DFT-r2SCAN gives amorphous Te₅₈Sb₃₀Ge₁₂ (remark: a learned potential made the glass) a static k value of 41.8.

DFT-r2SCAN gives amorphous C50Si30H14B6 at 2.181 g/cm³ (remark: a learned potential made the glass) a static k value of 8.88.

DFT-r2SCAN predicts that amorphous Ti88Mg12 oxide (remark: a learned potential made the glass) has a static k value of 28.9.

DFT-r2SCAN gives amorphous Ge29S71 (remark: a learned potential made the glass) a static k value of 5.58.

DFT-r2SCAN predicts that amorphous La₂O₃-HfO₂-ZrO₂ (molar ratio 33.3:52:14.7) (remark: a learned potential made the glass) has a static k value of 25.0.

DFT-r2SCAN gives amorphous La₂O₃-TeO₂ (molar ratio 33.3:66.7) (remark: a learned potential made the glass) a static k value of 17.6.

DFT-r2SCAN gives amorphous Hf74Mg19Al7 oxynitride with 48% N (remark: a learned potential made the glass) a static k value of 20.9.

DFT-r2SCAN predicts that amorphous In69Zn15Ga8Sn8 oxide (remark: a learned potential made the glass) has a static k value of 15.4.

DFT-r2SCAN predicts that amorphous Si₀.₇₃Mg₀.₂₇O₀.₃₄N₀.₉₃ (remark: a learned potential made the glass) has a static k value of 9.67.

DFT-r2SCAN gives amorphous Hf₀.₇₇La₀.₂₃O₁.₁₅N₀.₄₉ (remark: a learned potential made the glass) a static k value of 23.5.

DFT-r2SCAN predicts that amorphous Zr₀.₃₅Hf₀.₃₄Lu₀.₃₁O₀.₇₆N₀.₇₃ (remark: a learned potential made the glass) has a static k value of 23.9.

DFT-r2SCAN gives amorphous Ge₃₀Te₂₆S₂₄Se₂₀ (remark: a learned potential made the glass) a static k value of 11.5.

DFT-r2SCAN predicts that amorphous ZrO₂-HfO₂-SiO₂ (25 mol% HfO₂ and 8 mol% SiO₂, balance ZrO₂) (remark: a learned potential made the glass) has a static k value of 20.2.

DFT-r2SCAN gives amorphous Al45B39Si16 oxynitride with 46% N (remark: a learned potential made the glass) a static k value of 7.38.

DFT-r2SCAN gives amorphous B₂O₃-SiO₂-TiO₂ (molar ratio 25.8:50.3:23.9) (remark: a learned potential made the glass) a static k value of 5.23.

DFT-r2SCAN predicts that amorphous Ta₂O₅-SrO-Nb₂O₅ (molar ratio 51.2:34.7:14) (remark: a learned potential made the glass) has a static k value of 17.2.

DFT-r2SCAN gives amorphous Si₀.₇₉Al₀.₂₁O₀.₇₄N₀.₇₇ (remark: a learned potential made the glass) a static k value of 6.82.

DFT-r2SCAN gives amorphous ZrO₂-La₂O₃-TiO₂-SiO₂ (molar ratio 58.6:14.9:13.8:12.6) (remark: a learned potential made the glass) a static k value of 20.5.

DFT-r2SCAN predicts that amorphous Si₀.₉₄Ca₀.₀₆O₀.₇₄N₀.₈ (remark: a learned potential made the glass) has a static k value of 6.93.

DFT-r2SCAN gives amorphous Y₀.₃₉Hf₀.₃₁Zr₀.₃O₁.₁₂N₀.₄₆ (remark: a learned potential made the glass) a static k value of 23.0.

DFT-r2SCAN predicts that amorphous Si50Al29K21 oxide (remark: a learned potential made the glass) has a static k value of 5.59.

DFT-r2SCAN predicts that amorphous Se₄₄Te₃₆Ge₂₀ (remark: a learned potential made the glass) has a static k value of 15.5.

DFT-r2SCAN gives amorphous HfO₂-Al₂O₃-BaO (molar ratio 63.2:14.9:21.8) (remark: a learned potential made the glass) a static k value of 15.3.

DFT-r2SCAN gives amorphous Si68Al23B9 oxide (remark: a learned potential made the glass) a static k value of 4.44.